DFT (PBEsol) run on (1̄11) facet of monoclinic HfO₂ hydroxylated to 2.3 terminal and 2.3 bridging OH sites per nm², band of the symmetric C-H stretch of CH3 bonded to C (one mode per cell) at the reacting site after the step O-H* + AlEt3 → O-AlEt2* + C2H6, computational cell 1.3 nm² in area (remark: such values missed their lab check in r2SCAN+rVV10; the product may have lower forms) finished: band position (harmonic approximation) = 2909 cm-1
rev-vdW-DF2 run on β-Si3N4(0001) with 6.0 NH2 and 6.0 NH per nm², band of the twist of NH2 bonded to two Si (mixed with the Mo-N stretch of N bonded to Mo and Si; one mode per cell) at the reacting site before the step N-MoCl4* + NH3 → N-MoCl3(NH2)* + HCl (earlier: MoCl5 binds at N-H and loses Cl as HCl; one surface proton had also moved), 1.5 nm² cell (remark: not checked against measurements) finished: IR intensity per cell with the field normal to the surface = 28 km/mol
TASK run on N on Si's site near the interface of SiO2 on Si0.75Ge0.25(001) strained to Si, 8.1 Å into the Si0.75Ge0.25 from interface 1 (remark: one site in one model; the same calculation in HSE06 missed its lab check) finished: 0/-1 trap level above the Si₀.₇₅Ge₀.₂₅ valence band edge = 0.40 eV
r²SCAN+rVV10 run on substrate-free alpha-Al₂O₃ film (R3̄c corundum) with (011̄2) orientation and 8 layers of cations, 1 oxygen per 24 Å² of each face exchanged for 2 chlorine apiece, indices for lattice parameters 4.8, 4.8 and 13.0 Å (remark: the same calculation in HSE06 missed its lab check; the k-mesh can miss a band edge) finished: depth of the bulk valence band maximum below the average of the two surface vacuum levels = 9.11 eV
TASK run on an N vacancy near the interface of Si2N2O on Si(001), 4.3 Å into the amorphous Si2N2O from interface 1, at a site bonded to 3 Si (remark: one site in one model; the same calculation in HSE06 missed its lab check) finished: Fermi energy relative to the Si VBM at which charge states +1 and 0 are equally stable = 0.02 eV, Fermi energy relative to the Si VBM at which charge states 0 and -1 are equally stable = 0.90 eV
hybrid DFT (HSE06) run on magnesium aluminium oxide spinel, lithium replacing aluminum (remark: the host's gap may be too narrow) finished: charge-state transition level (+/0) referenced to the VBM = 0.77 eV, charge-state transition level (+/0) under the CBM = 6.41 eV, charge-state transition level (0/-) referenced to the VBM = 1.49 eV, charge-state transition level (0/-) under the CBM = 5.69 eV, charge-state transition level (-/2-) referenced to the VBM = 1.81 eV, charge-state transition level (-/2-) under the CBM = 5.38 eV
PBEsol on HSE06 geometries run on gallium monophosphide, tellurium replacing phosphorus neighboring the gallium vacancy, spin-1/2 center with charge -1, near-Cs symmetry finished: net spin magnetization summed over all Ga sites = 0.11 electrons, net spin magnetization summed over all P sites = 0.87 electrons, net spin magnetization summed over all Te sites = 0.01 electrons
transition-state theory with Eckart tunneling on ωB97M-V//ωB97X-D3(BJ) run on abstraction reaction Nb(CH₃)₃Cl₂ + H → Nb(CH₂)(CH₃)₂Cl₂ + H₂ in the gas phase (remark: not checked against measurements) finished: log₁₀ reaction probability per collision (100 °C, high-pressure limit) = -5.3, log₁₀ reaction probability per collision (200 °C, high-pressure limit) = -4.7, log₁₀ reaction probability per collision (300 °C, high-pressure limit) = -4.1, log₁₀ reaction probability per collision (400 °C, high-pressure limit) = -3.8
hybrid DFT (HSE06) run on ordered Hf₀.₅Zr₀.₅O₂ [Pc], yttrium replacing zirconium neighboring interstitial hydrogen, polar orthorhombic phase, Hf and Zr in alternate (001) planes, charge -1, spin 1/2, about C1 symmetry, nucleus: O with 2 Hf at 2.13 to 2.28 Å and 2 Zr at 2.14 to 2.21 Å, 2.21 Å from the atom with the most spin (remark: this charge is never the stable one) finished: ¹⁷O hyperfine coupling (A_xx + A_yy + A_zz)/3 = -10.9 MHz, axial component of the ¹⁷O hyperfine tensor, (A∥ − A_iso)/2 = -6.16 MHz, local spin population from Voronoi analysis = 0.053 electrons, PAW-sphere s spin population of the atom = 0.001 electrons, l = 1 component of the spin population in the atom's PAW sphere = 0.021 electrons
DFT (r2SCAN) run on amorphous gallium zinc oxide with an atomic Ga:Zn ratio of 1:2, Ga atom (bonded to 4 O; 3.45 Å from the defect) at an O vacancy holding two H (charge +2; as one H on metal and a hydroxyl; the missing O was bonded to 1 Ga and 3 Zn; nearest metals Ga at 1.7 Å, Zn at 2.1 Å, Zn at 2.3 Å, Zn at 2.9 Å and Ga at 3.4 Å) (remark: such values missed their lab check; a learned potential made the glass) finished: ⁷¹Ga C_Q = 16.1 MHz, EFG asymmetry parameter η = 0.18
r²SCAN+rVV10 run on adsorbed aluminum atom on freestanding single-layer arsenene (β phase) (remark: such values missed their lab check) finished: charge-state transition level (+/0) referenced to the VBM = 0.87 eV, charge-state transition level (+/0) under the CBM = 1.05 eV, vacuum-aligned ε(+1/0) = -4.80 eV, charge-state transition level (0/-) referenced to the VBM = 1.67 eV, charge-state transition level (0/-) under the CBM = 0.25 eV, vacuum-aligned ε(0/-1) = -4.00 eV
r²SCAN with half a core hole run on amorphous gallium zinc oxide with an atomic Ga:Zn ratio of 2:1, O atom (neighbours Ga at 1.80 Å (which has 4 O), Ga at 1.90 Å (6 O), Zn at 1.99 Å (4 O)), melt-quench model no. 2, without defects, 1 eV smearing, energy calibration from the experimental ZnO peak position (remark: not checked against measurements; a learned potential made the glass) finished: peak absorption cross section at the oxygen K edge (1st peak out of 2) = 1.20 Mb, oxygen K-edge photoabsorption cross section at peak 2 of 2 = 1.01 Mb